First-principles data

At the DFT-r2SCAN level, Li4Pd3Bi3 (space group I-4m2) shows a formation energy of -0.5 eV/atom. At the DFT-HSE06 level, BaSSn2Te2 (space group Pm) shows a calculated least direct gap of 0.76 eV and a calculated band gap with spin-orbit coupling of 0.63 eV. At the r²SCAN+rVV10, for the best-conducting or the mean polarisation level, Hf3NPd (space group Cmcm) shows an energy of the lowest plasmon for the best-conducting or the mean polarisation of 15.64 eV. According to DFT-r2SCAN, silver tetrathiotungstate (Ag2WS4) (space group I-4) has a formation energy of -0.4 eV/atom. At the r²SCAN+rVV10 level, BrCl6CsZr (space group P-1) shows a density of 3.02 g/cm³, an energy above competing phases of 66 meV/atom and a cohesive energy of 3.55 eV/atom. According to r²SCAN+rVV10, AuSn4 (space group P4/mcc) has a magnetic moment of 0.0 μB/atom. According to DFT-r2SCAN, Rb2SeTe2Zr (space group Cmc21) has a formation energy of -1.3 eV/atom. According to symmetry alone (an inversion centre), MgPb3 (space group Immm) has a mean spin splitting at the Fermi level in r2SCAN of 0.000 meV. At the DFT-r2SCAN level, strontium chloride fluoride (SrClF) (space group Pnma) shows a magnetic moment of 0.0 μB/atom. According to r²SCAN+rVV10, AlBiPo (space group R-3m) has a density of 7.02 g/cm³, an energy above competing phases of 39 meV/atom, a cohesive energy of 3.02 eV/atom and a states at Fermi level of 0.01 per eV per atom. At the DFT-r2SCAN level, La3NiN (space group Cmcm) shows a density of 6.83 g/cm³, an energy above competing phases of 80 meV/atom and a cohesive energy of 4.91 eV/atom. At the DFT-r2SCAN level, sodium hexafluorozirconate(IV) (Na2ZrF6) (space group P-31m) shows an electronic permittivity of 2.03, a lowest optical vibration of 85 cm⁻¹, a highest vibration at Γ, with the longitudinal shift of 596 cm⁻¹ and a polar coupling factor 1/ε∞ − 1/ε0 of 0.321. According to DFT-r2SCAN, Ba2Pd3Ge5 (space group Ibam) has a magnetic moment of 0.0 μB/atom. According to DFT-r2SCAN, CuSb2Te4Tl (space group R3m) has a volume of 31 Å³/atom. According to AMSET in r²SCAN with spin-orbit coupling, pyrite ferrous disulfide (temperature: 300, carriers: holes, doping: 19) has a Seebeck coefficient with 10¹⁹ holes per cm³ at 300 K by AMSET of 682 μV/K. At the DFT-r2SCAN level, Na2O7SrTa2 (space group I4/mmm) (remark: or more) shows an electron mass in the heaviest direction of 50 mₑ. According to r²SCAN+rVV10, CuLi3Si (space group P-6m2) has a largest atomic moment of 0.05 μB, a magnetisation of 0.05 T, a size of the spin polarisation at Fermi level of 39 % and a lead of parallel spins over the best other order of 9 meV per magnetic atom. According to r²SCAN+rVV10, BaSn3 (space group P63/mmc) has a width of the hyperbolic range of photon energy of 0.43 eV, a chroma C* of 4, a lightness L* of 81, a redness a* of 4, a yellowness b* of -1 and a least plasma energy over polarisations of 2.77 eV. At the DFT-r2SCAN level, KNa4Cl5 (space group I4/m) shows a density of 2.13 g/cm³, an energy above competing phases of 23 meV/atom and a cohesive energy of 3.27 eV/atom. At the DFT-HSE06 level, caesium lead triiodide (CsPbI3) (space group Cmcm) shows a calculated band gap of 3.0 eV. At the r²SCAN+rVV10 level, rock-salt BaSe (space group Fm-3m) shows a density of 4.97 g/cm³, an energy above competing phases of -339 meV/atom and a cohesive energy of 4.85 eV/atom. In experiments on it, the density is 5.02 g/cm³ (cubic, 298 K) and the cohesive energy is 800 kJ/mol, or 4.15 eV per atom (heats of formation). According to r²SCAN+rVV10, Ga3Sr (space group Cmcm) has a volume of 22 Å³/atom. At the DFT-r2SCAN level, MgPdP (space group P-62m) shows a magnetic moment of 0.0 μB/atom. At the G0W0 from r²SCAN level, BaF6Pb2 (space group Immm) (start: r²SCAN) shows a least direct gap by G0W0 from r2SCAN of 7.57 eV and an excess of the least direct gap over the band gap by G0W0 from r2SCAN of 0.41 eV. According to r²SCAN, for the best-conducting or the mean polarisation, Ni2YZn (space group Fm-3m) has an energy of the lowest plasmon for the best-conducting or the mean polarisation of 14.06 eV. According to DFT-HSE06, K2NbO3(OH) (space group Pc) has a calculated least direct gap of 3.80 eV. According to DFT-r2SCAN, Li6O4 (space group C2/m) has a density of 2.11 g/cm³, an energy above competing phases of 21 meV/atom and a cohesive energy of 3.86 eV/atom. At the DFT-PBEsol level, RbSmTe2 (space group R-3m) shows an energy to lift an f electron into the empty bands, in the Hubbard-I limit of 6.6 eV. At the r²SCAN+rVV10 level, ordered Cs2TeSe1.5S0.5 (space group P1) shows a change of the mean refractive index with pressure of 141.94 10⁻³ per GPa, a largest stress-optic coefficient of 168.36 per TPa, a largest acousto-optic figure of merit for longitudinal sound of 1355.86 10⁻¹⁵ s³/kg and a largest Brillouin figure n⁷p²/ρv of 11231 10⁻⁹ m² s/kg. At the HSE06, of the electrons alone, at long wavelengths level, CsF3MoO2 (space group Imma) shows a birefringence of 0.095 and a refractive index of 1.524. According to rev-vdW-DF2, Br5Hf2Se (space group Cm) has a volume of 30 Å³/atom. At the DFT-r2SCAN level, Ca3HgC2 (space group P4/mmm) shows a volume of 23 Å³/atom.